Computed values

compound & case & theory & remark & acceptor···H separation in the H bond accepted from O–H [Å] & Δz above the uppermost heavy atom of the adsorbate-free surface [Å] \\
\hline
hydroxylated α-Al2O3(0001), with 15.3 bridging OH per nm² & Cl atom (in Cl2HHfO; bonded to Hf; accepting an H bond from O; Cl-Hf 2.43 Å) of the adsorbed product of the step O-HfCl3* + H2O → O-HfCl2(OH)* + HCl (earlier: HfCl4 binds at O-H and loses Cl as HCl), coverage 0.73 per nm² & r²SCAN+rVV10 & the product may have lower forms & 2.29 & 2.8 \\